{"compound": "rhombohedral Bi2GeSnTe5", "space_group": "R3m", "system": "+4.5% shear strain between [1-100] and [0001]", "method": "optB88-vdW", "strain energy [meV/atom]": 0.804, "τ_shear [GPa]": -0.017}